Relaxed structures from a DFT study of Au on Ga's site at the As core of the perfect 60° dislocation in GaAs (F-43m)

They can include metastable forms and reference structures, such as a clean host or a free molecule. Learned potentials proposed many of the starting structures, and made any amorphous part.

The defect in the dipole's cell (As288AuGa287, charge +1, net moment 1 μB), relaxed in r2SCAN:
576
Lattice="18.9511 -19.7375 -0.8986 22.6495 19.7375 0.508 0 0 16.0337" pbc="T T T"
As 24.814 -0.426 -0.204
As 23.009 -3.698 0.034
Ga 18.338 -2.869 0.024
Ga 25.317 -2.861 0.033
As 16.1 -3.743 0.111
As 20.662 -16.86 0.192
Ga 23.047 -16.033 0.175
As 23.196 -13.56 0.232
As 25.605 -10.258 0.247
Ga 20.927 -9.445 0.227
As 20.87 -6.983 0.174
As 27.956 -6.908 0.225
Ga 16.265 -6.189 0.228
Ga 23.176 -6.161 0.157
As 30.337 -3.427 0.2
Ga 16.13 -16.039 0.254
As 16.283 -13.586 0.312
Ga 18.583 -12.737 0.258
Ga 25.552 -12.747 0.267
As 18.624 -10.279 0.264
Ga 27.951 -9.425 0.292
Ga 30.3 -5.982 0.286
Ga 14.071 -9.487 0.367
As 14.012 -7.064 0.367
Ga 11.665 -3.043 0.396
As 11.173 -0.679 0.415
As 11.783 -10.285 0.48
Ga 32.881 -2.735 0.495
Ga 9.463 -6.35 0.575
As 40.444 -0.436 0.644
As 7.161 -7.049 0.698
As 9.464 -3.956 0.679
As 33.511 -0.317 0.73
Ga 35.921 0.442 0.683
Ga 5.182 -2.852 0.832
As 36.469 2.863 0.823
Ga 34.444 7.043 0.94
As 5.758 -0.441 1.026
Ga 1.221 0.44 1.013
Ga 8.194 0.369 1.034
Ga 32.141 3.967 0.997
As 32.133 6.356 1.044
As 29.905 3.108 1.135
Ga 29.815 10.278 1.143
As 8.839 2.782 1.151
Ga 27.564 7.074 1.232
As 27.524 9.495 1.243
Ga 11.358 3.481 1.312
As 11.321 6.025 1.282
As 13.66 9.46 1.292
Ga 22.977 10.285 1.344
Ga 25.336 13.59 1.317
Ga 25.445 3.746 1.418
As 18.41 6.164 1.425
As 25.314 6.19 1.353
Ga 13.656 6.942 1.351
Ga 20.716 6.99 1.411
As 20.673 9.45 1.377
Ga 16.006 10.282 1.358
As 23.032 12.741 1.367
As 16.067 12.768 1.358
Ga 18.429 13.562 1.392
As 18.63 16.025 1.448
As 25.515 16.042 1.39
Ga 21.007 16.866 1.444
As 16.261 2.85 1.506
As 23.209 2.865 1.52
Ga 18.562 3.701 1.52
As 14.461 -0.517 1.671
Ga 16.692 0.407 1.733
As 21.352 -0.431 1.793
As 28.268 -0.353 1.789
Ga 23.612 0.428 1.76
As 19.516 -3.708 2.049
Ga 21.792 -2.872 2.011
As 26.6 -3.648 2.081
Ga 14.936 -2.921 2.1
Ga 28.947 -2.764 2.133
Ga 30.269 0.904 2.068
As 17.211 -16.884 2.244
Ga 19.547 -16.022 2.203
Ga 22.041 -12.731 2.234
As 22.092 -10.264 2.232
Ga 24.418 -9.44 2.238
As 17.417 -7.005 2.233
As 24.384 -6.965 2.177
Ga 19.696 -6.164 2.171
Ga 26.712 -6.127 2.203
As 19.713 -13.562 2.254
Ga 15.188 -12.74 2.328
As 29.118 -10.309 2.316
Ga 17.484 -9.455 2.273
As 31.476 -6.879 2.32
As 15.206 -10.306 2.351
Ga 12.874 -6.289 2.391
As 12.762 -3.878 2.375
Ga 10.635 -9.524 2.505
Ga 33.856 -6.117 2.458
As 34.019 -3.634 2.504
As 10.607 -7.12 2.55
Ga 36.459 -2.861 2.56
Ga 6.07 -6.21 2.725
Ga 8.456 -3.088 2.738
As 36.981 -0.432 2.674
Ga 39.366 0.42 2.657
As 6.158 -3.777 2.817
Ga 32.575 0.728 2.774
Ga 35.469 3.782 2.844
As 35.546 6.203 2.916
As 2.287 -0.415 3.016
Ga 4.667 0.44 3.021
As 33.177 3.082 2.968
As 9.057 -0.724 3.084
As 5.211 2.869 3.093
Ga 7.65 3.634 3.143
Ga 30.998 7.108 3.072
As 30.964 9.511 3.123
Ga 28.762 3.899 3.159
As 7.759 6.124 3.177
As 28.719 6.306 3.217
Ga 10.136 6.901 3.262
As 24.112 9.456 3.341
Ga 12.487 10.328 3.276
Ga 26.393 10.303 3.264
As 26.424 12.739 3.306
As 12.665 2.721 3.365
As 26.597 2.914 3.427
As 14.878 6.133 3.38
As 21.881 6.162 3.42
Ga 17.208 6.974 3.415
Ga 24.161 7.008 3.361
As 17.18 9.45 3.371
Ga 19.51 10.267 3.381
As 19.573 12.732 3.393
Ga 21.902 13.566 3.38
As 22.101 16.024 3.44
Ga 24.435 16.891 3.406
As 19.762 2.864 3.549
Ga 14.989 3.65 3.463
Ga 22.039 3.708 3.509
Ga 13.145 0.266 3.55
Ga 27.039 0.5 3.742
As 17.876 -0.437 3.79
As 24.817 -0.428 3.804
Ga 20.145 0.419 3.762
As 23.01 -3.7 4.044
Ga 18.337 -2.872 4.033
Ga 25.318 -2.864 4.043
As 16.098 -3.741 4.12
As 20.649 -16.856 4.204
Ga 23.022 -16.016 4.198
As 23.189 -13.551 4.242
Ga 20.926 -9.449 4.235
As 20.869 -6.986 4.183
As 27.956 -6.912 4.231
Ga 16.266 -6.189 4.238
Ga 23.175 -6.163 4.166
As 30.336 -3.429 4.207
Ga 16.131 -16.038 4.262
As 16.28 -13.584 4.322
Ga 25.548 -12.751 4.269
Ga 18.582 -12.739 4.266
As 18.622 -10.281 4.273
As 25.604 -10.262 4.251
Ga 27.95 -9.43 4.298
Ga 30.299 -5.985 4.292
Ga 14.079 -9.511 4.371
As 14.024 -7.092 4.365
Ga 11.643 -3.054 4.382
As 11.124 -0.685 4.428
As 11.793 -10.314 4.474
Ga 32.88 -2.736 4.501
Ga 9.465 -6.397 4.585
As 7.154 -7.065 4.702
As 9.465 -4.01 4.688
As 40.437 -0.437 4.654
As 33.506 -0.316 4.736
Ga 35.919 0.446 4.688
Ga 5.153 -2.864 4.842
As 36.468 2.868 4.831
Ga 34.449 7.021 4.94
Ga 8.096 0.338 5.032
Ga 1.209 0.444 5.028
Ga 32.14 3.96 5.003
As 5.686 -0.443 5.051
As 29.905 3.1 5.143
As 32.134 6.347 5.051
As 8.805 2.742 5.165
Ga 27.561 7.066 5.239
Ga 29.811 10.264 5.15
Ga 11.33 3.45 5.312
As 11.311 6.003 5.295
As 13.655 9.449 5.301
As 27.519 9.486 5.25
Ga 25.325 13.583 5.326
Ga 25.444 3.741 5.426
As 18.4 6.153 5.433
As 25.312 6.185 5.36
Ga 13.649 6.928 5.36
Ga 20.709 6.982 5.42
As 20.666 9.443 5.385
Ga 16.002 10.275 5.367
Ga 22.97 10.279 5.352
As 23.023 12.735 5.375
As 16.064 12.762 5.367
Ga 18.426 13.558 5.401
As 25.492 16.037 5.4
As 16.241 2.838 5.512
As 23.209 2.861 5.526
Ga 18.55 3.688 5.527
As 18.626 16.022 5.458
Ga 21.002 16.864 5.457
As 14.365 -0.527 5.723
Ga 16.633 0.39 5.75
As 21.354 -0.436 5.798
As 28.269 -0.356 5.798
Ga 23.613 0.424 5.766
Ga 21.79 -2.876 6.02
As 19.513 -3.711 6.059
As 26.601 -3.651 6.089
Ga 14.941 -2.922 6.113
Ga 28.948 -2.767 6.142
Ga 30.271 0.899 6.078
Ga 19.543 -16.02 6.22
Ga 22.039 -12.73 6.249
As 22.091 -10.263 6.242
Ga 24.419 -9.443 6.245
As 17.416 -7.008 6.243
As 24.385 -6.968 6.184
Ga 19.695 -6.167 6.181
Ga 26.713 -6.13 6.21
As 17.208 -16.883 6.254
As 19.711 -13.561 6.264
Ga 15.186 -12.739 6.342
As 29.116 -10.311 6.323
Ga 17.482 -9.459 6.283
As 31.475 -6.881 6.327
As 12.782 -3.925 6.327
As 15.202 -10.304 6.371
Ga 12.881 -6.336 6.382
Ga 10.646 -9.583 6.501
As 10.626 -7.193 6.532
Ga 33.854 -6.118 6.465
As 34.016 -3.635 6.512
Ga 36.454 -2.861 6.568
Ga 6.057 -6.241 6.729
Ga 8.411 -3.169 6.72
As 36.975 -0.431 6.681
Ga 39.357 0.422 6.666
As 6.115 -3.808 6.822
Ga 32.578 0.729 6.786
Ga 35.468 3.785 6.856
As 35.542 6.207 6.933
As 2.264 -0.412 7.036
Ga 4.631 0.456 7.048
As 33.176 3.083 6.978
As 8.849 -0.769 7.104
As 5.192 2.878 7.107
Ga 7.627 3.642 7.15
Ga 30.995 7.094 7.078
As 30.962 9.493 7.128
Ga 28.761 3.892 7.165
As 7.752 6.128 7.183
As 28.715 6.298 7.224
Ga 10.131 6.899 7.269
As 24.105 9.449 7.348
Ga 12.486 10.326 7.283
Ga 26.386 10.29 7.27
As 26.41 12.726 7.314
As 12.639 2.73 7.404
As 26.595 2.91 7.435
As 14.871 6.124 7.392
As 21.879 6.158 7.427
Ga 17.205 6.967 7.425
Ga 24.158 7.002 7.368
As 17.177 9.444 7.38
Ga 19.508 10.264 7.391
As 19.571 12.729 7.403
Ga 21.9 13.564 7.391
Ga 24.432 16.89 7.425
Ga 14.994 3.641 7.481
Ga 22.039 3.704 7.514
As 22.098 16.022 7.453
As 19.763 2.86 7.553
Ga 13.191 0.328 7.703
Ga 27.039 0.496 7.749
As 17.876 -0.441 7.785
As 24.817 -0.431 7.81
Ga 20.145 0.415 7.761
Ga 18.333 -2.875 8.044
As 16.093 -3.747 8.13
As 23.011 -3.703 8.051
Ga 25.318 -2.866 8.05
As 20.649 -16.856 8.219
Ga 23.029 -16.019 8.232
Ga 20.926 -9.449 8.245
As 20.87 -6.987 8.191
As 27.956 -6.91 8.239
Ga 16.261 -6.196 8.248
Ga 23.177 -6.166 8.173
As 30.337 -3.428 8.216
As 11.017 -0.892 8.246
Ga 16.13 -16.04 8.273
As 16.28 -13.586 8.333
As 23.189 -13.552 8.256
Ga 18.582 -12.74 8.278
Ga 25.548 -12.75 8.283
As 18.623 -10.282 8.282
As 25.604 -10.261 8.26
Ga 27.951 -9.427 8.306
Ga 30.3 -5.983 8.3
Ga 11.641 -3.262 8.344
Ga 14.07 -9.497 8.391
As 14.009 -7.073 8.394
As 11.785 -10.301 8.506
Ga 32.881 -2.735 8.51
Ga 9.469 -6.534 8.561
As 9.46 -4.17 8.604
As 7.141 -7.104 8.701
As 40.421 -0.435 8.664
As 33.511 -0.317 8.746
Ga 35.922 0.445 8.699
As 36.467 2.867 8.842
Ga 5.164 -2.868 8.861
Ga 1.185 0.448 9.045
Ga 32.141 3.962 9.014
Ga 34.447 7.03 8.962
As 5.644 -0.426 9.078
Ga 7.99 0.422 9.1
As 32.132 6.351 9.063
As 8.787 2.783 9.178
As 29.905 3.104 9.153
Ga 27.556 7.053 9.247
Ga 29.799 10.232 9.156
As 11.307 6.023 9.309
As 13.656 9.453 9.31
As 27.508 9.47 9.257
Ga 25.33 13.585 9.338
Ga 11.345 3.486 9.367
Ga 25.442 3.736 9.434
As 18.407 6.157 9.442
As 25.307 6.179 9.368
Ga 13.653 6.934 9.375
Ga 20.714 6.986 9.428
As 20.67 9.446 9.394
Ga 16.003 10.277 9.376
Ga 22.975 10.281 9.361
As 23.027 12.737 9.385
As 16.063 12.764 9.374
Ga 18.424 13.559 9.41
As 25.5 16.039 9.416
As 16.258 2.845 9.522
As 23.206 2.859 9.534
Ga 18.564 3.694 9.534
As 18.621 16.023 9.466
Ga 20.995 16.865 9.467
Ga 16.664 0.4 9.747
As 14.405 -0.52 9.751
As 21.356 -0.437 9.799
As 28.27 -0.355 9.806
Ga 23.615 0.422 9.771
Ga 21.791 -2.877 10.026
As 19.514 -3.712 10.066
As 26.602 -3.65 10.097
Ga 14.917 -2.94 10.113
Ga 28.948 -2.766 10.15
Ga 30.271 0.901 10.084
Ga 19.542 -16.02 10.233
As 24.385 -6.967 10.193
Ga 19.695 -6.168 10.188
Ga 26.714 -6.128 10.219
As 17.207 -16.883 10.265
As 19.713 -13.561 10.275
Ga 22.041 -12.728 10.262
As 22.092 -10.262 10.252
As 29.118 -10.296 10.332
Ga 17.483 -9.459 10.292
Ga 24.42 -9.442 10.254
As 17.416 -7.009 10.25
As 31.477 -6.874 10.336
Ga 15.185 -12.738 10.351
As 15.202 -10.303 10.38
Ga 12.862 -6.29 10.415
As 12.734 -3.869 10.404
As 9.678 -0.879 10.374
Ga 10.639 -9.544 10.539
Ga 33.857 -6.114 10.475
As 34.017 -3.631 10.521
As 10.606 -7.145 10.585
Ga 8.593 -3.151 10.612
Ga 36.455 -2.859 10.579
Ga 6.1 -6.194 10.725
As 36.974 -0.43 10.694
Ga 39.357 0.422 10.684
As 6.244 -3.753 10.8
Ga 32.576 0.728 10.792
Ga 35.467 3.784 10.867
As 35.543 6.206 10.946
As 2.244 -0.414 11.042
As 33.176 3.083 10.988
Ga 4.607 0.448 11.093
As 5.214 2.869 11.132
Ga 30.997 7.103 11.092
As 30.963 9.504 11.142
Ga 7.664 3.645 11.209
Ga 28.762 3.896 11.177
As 7.759 6.142 11.197
As 28.718 6.303 11.235
Ga 10.136 6.92 11.29
Ga 12.49 10.336 11.292
Ga 26.402 10.31 11.277
As 26.446 12.75 11.317
As 12.688 2.746 11.408
As 26.596 2.913 11.444
As 14.887 6.143 11.401
As 21.885 6.165 11.437
Ga 17.216 6.98 11.432
Ga 24.165 7.011 11.377
As 17.183 9.455 11.388
As 24.119 9.461 11.357
Ga 19.513 10.27 11.398
As 19.573 12.734 11.41
Ga 21.901 13.565 11.399
Ga 24.425 16.889 11.434
Ga 15.01 3.663 11.484
Ga 22.043 3.71 11.524
As 22.094 16.023 11.461
As 19.768 2.866 11.564
Ga 13.158 0.296 11.683
As 17.894 -0.436 11.787
As 24.818 -0.429 11.819
Ga 20.158 0.42 11.763
Ga 27.04 0.5 11.758
Ga 18.33 -2.873 12.046
As 16.089 -3.745 12.132
As 23.011 -3.701 12.059
Ga 25.318 -2.864 12.059
As 20.654 -16.857 12.227
Ga 23.034 -16.019 12.235
As 20.87 -6.985 12.2
As 27.956 -6.906 12.249
Ga 23.177 -6.164 12.182
As 30.336 -3.426 12.225
Ga 16.129 -16.038 12.283
As 16.281 -13.584 12.341
As 23.194 -13.55 12.266
Ga 18.582 -12.738 12.286
Ga 25.553 -12.743 12.295
As 18.623 -10.281 12.291
As 25.605 -10.255 12.271
Ga 20.927 -9.447 12.254
Ga 27.951 -9.421 12.317
Ga 16.262 -6.192 12.253
Ga 30.3 -5.981 12.31
Ga 14.071 -9.493 12.396
As 14.011 -7.07 12.399
Ga 11.644 -3.012 12.435
As 11.029 -0.642 12.37
As 11.787 -10.298 12.52
Ga 32.879 -2.735 12.52
Ga 9.46 -6.347 12.599
As 7.159 -7.046 12.717
As 9.458 -3.945 12.694
As 40.43 -0.435 12.679
Ga 35.917 0.445 12.71
Ga 5.171 -2.905 12.83
As 33.504 -0.315 12.756
As 36.466 2.867 12.852
As 5.718 -0.529 12.999
Ga 32.141 3.964 13.024
Ga 34.447 7.033 12.973
Ga 1.2 0.444 13.065
Au 7.912 0.585 13.138
As 32.133 6.353 13.073
As 8.94 2.838 13.187
As 29.905 3.105 13.163
Ga 29.815 10.28 13.166
As 11.341 6.063 13.315
Ga 27.564 7.075 13.255
As 13.668 9.475 13.318
As 27.525 9.497 13.267
Ga 25.332 13.573 13.338
Ga 11.394 3.538 13.356
Ga 25.446 3.746 13.443
As 25.315 6.191 13.377
Ga 13.671 6.965 13.381
Ga 20.717 6.99 13.436
As 20.672 9.448 13.402
Ga 16.012 10.29 13.384
Ga 22.976 10.28 13.369
As 23.029 12.733 13.39
As 16.069 12.774 13.383
Ga 18.43 13.564 13.419
As 25.509 16.017 13.404
As 16.264 2.855 13.531
As 23.211 2.866 13.544
Ga 18.566 3.703 13.544
As 18.411 6.165 13.451
As 18.626 16.026 13.476
Ga 21 16.867 13.479
As 14.468 -0.512 13.71
As 21.358 -0.431 13.808
As 28.268 -0.352 13.817
Ga 16.698 0.413 13.754
Ga 23.617 0.428 13.78
Ga 21.79 -2.872 14.033
As 19.512 -3.708 14.071
As 26.601 -3.647 14.107
Ga 14.938 -2.923 14.127
Ga 30.269 0.903 14.1
Ga 19.543 -16.02 14.237
As 24.385 -6.965 14.203
Ga 19.695 -6.164 14.195
Ga 26.713 -6.126 14.229
Ga 28.948 -2.764 14.16
As 17.208 -16.884 14.272
As 19.714 -13.56 14.282
Ga 22.042 -12.727 14.268
As 22.093 -10.26 14.26
As 29.121 -10.293 14.342
Ga 17.483 -9.456 14.299
Ga 24.42 -9.44 14.265
As 17.416 -7.007 14.257
As 31.478 -6.872 14.345
Ga 15.185 -12.735 14.358
As 15.202 -10.3 14.386
Ga 12.868 -6.275 14.413
As 12.757 -3.858 14.401
Ga 10.634 -9.512 14.535
Ga 33.857 -6.113 14.484
As 34.018 -3.631 14.53
As 10.603 -7.105 14.578
Ga 36.455 -2.86 14.587
Ga 8.471 -3.018 14.741
As 36.976 -0.432 14.701
Ga 39.357 0.421 14.69
Ga 6.085 -6.197 14.75
As 6.183 -3.76 14.833
Ga 32.575 0.729 14.806
Ga 35.468 3.785 14.876
As 2.31 -0.418 15.04
Ga 4.717 0.411 15.024
As 33.176 3.084 14.996
As 35.544 6.207 14.954
As 9.152 -0.656 15.07
As 5.248 2.855 15.108
Ga 7.697 3.661 15.148
Ga 30.998 7.115 15.098
As 30.964 9.518 15.149
Ga 28.762 3.904 15.184
As 7.766 6.149 15.207
As 28.719 6.312 15.242
Ga 10.142 6.924 15.292
Ga 12.491 10.339 15.302
Ga 26.4 10.311 15.289
As 26.435 12.749 15.33
As 12.69 2.741 15.399
As 14.889 6.145 15.407
As 21.886 6.168 15.445
Ga 17.215 6.983 15.442
Ga 24.166 7.013 15.386
As 17.186 9.457 15.397
As 24.118 9.462 15.365
Ga 19.515 10.272 15.407
As 19.579 12.737 15.418
Ga 21.909 13.568 15.405
Ga 24.454 16.891 15.43
As 26.597 2.918 15.453
Ga 15.006 3.662 15.496
Ga 22.043 3.713 15.533
As 22.114 16.025 15.464
Ga 13.194 0.287 15.609
As 19.769 2.868 15.574
As 17.903 -0.432 15.802
Ga 20.164 0.423 15.778
Ga 27.037 0.502 15.767
